compound & symmetry & method & result \\
\hline
AuSbTe & No. 14 & r²SCAN+rVV10 & 5d-projected local density of states at the Fermi level per eV per gold atom 0.007; 5s-projected local density of states at the Fermi level per eV per antimony atom 0.001; 5p-projected local density of states at the Fermi level per eV per antimony atom 0.011; 5s-projected local density of states at the Fermi level per eV per tellurium atom 0.001; 5p-projected local density of states at the Fermi level per eV per tellurium atom 0.033 \\
TlAgBiCl$_6$ & No. 5 & r²SCAN+rVV10 & separation of the two highest valence bands in the VBM spin channel 0.13 eV \\